Simulation summary

## gaseous GeHEt2, name: diethylhydridogermanium
ωB97M-V//ωB97X-D3(BJ) results
Ge 4p share of the extra electron's orbital in the relaxed anion: 63 %
Ge 4s share of the extra electron's orbital in the relaxed anion: 17 %
C 2p share of the extra electron's orbital in the relaxed anion: 10 %
H 1s share of the extra electron's orbital in the relaxed anion: 7 %
root-mean-square radius of the extra electron's orbital in the relaxed anion: 1.9 Å